DFT results

crystal, case, theory, remark, initial-state O 1s binding-energy shift (relative to its element's mean in the defect-free film) [eV], initial-state O 1s binding-energy shift (relative to the same atom without the defect) [eV]
amorphous InGaZnO4, "O atom (bonded to 2 In and 2 Zn; 3.46 Å from the defect) at interstitial H (charge -1; as a hydroxyl; nearest metals Ga at 2.5 Å, In at 2.6 Å, Zn at 2.8 Å, Zn at 2.9 Å and In at 3.1 Å)", DFT-r2SCAN, "not checked against measurements; a learned potential made the glass; it may ionize in a larger cell; metals trap two of the electrons, and in HSE06 such forms are almost never as stable as charge +1; without the cell's charged background, about 0.2 eV higher per unit of positive charge; with the core hole its sign may differ", -0.41, 0.05